## α-Al2O3 [R-3c], interstitial N, charge -3, no free-carrier scattering, 1e20 defects/cm³, averaged over directions
HSE06 (partly with r2SCAN force constants) + T-matrix and Boltzmann transport results
remark: the same calculation in r2SCAN missed its lab check on dopants that give free carriers; the defect's scattering is probably a little low
lattice thermal conductivity at 300 K (free paths limited by boundaries to 20 nm): 9.69 W/(m K)
lattice thermal conductivity at 300 K (free paths limited by boundaries to 100 nm): 14.9 W/(m K)
lattice thermal conductivity at 300 K (free paths limited by boundaries to 1000 nm): 22.1 W/(m K)

## 3C-SiC, Ni_C, net charge +2, off-centre Ni in the optimised geometry, akin to an interstitial with an adjacent vacancy, scattering by mobile carriers omitted
PBEsol (partly with r2SCAN force constants) + T-matrix and Boltzmann transport results
remark: the same calculation in r2SCAN missed its lab check on dopants that give free carriers; the defect's scattering is probably a little low; may not be converged in the phonon mesh; rough, as it's largely extrapolated to long waves; from a small supercell, whose images affect the defect strongly
lattice thermal conductivity at 300 K (1e21 defects/cm³): 56.4 W/(m K)